Simulation summary

Q: What does r2SCAN give for S substitution for Cu at the (112)[11̄0] symmetric tilt GB in CuAl₂ (θ phase) (one solute per 0.83 nm² of GB, occupying the most loosely packed Cu site) (remark: not checked against measurements; the solute relaxes over 1 Å off that site)?
A: The segregation energy from its most stable form, off the lattice sites beside an empty Cu site, in bulk CuAl2 (negative if bound) is -0.68 eV.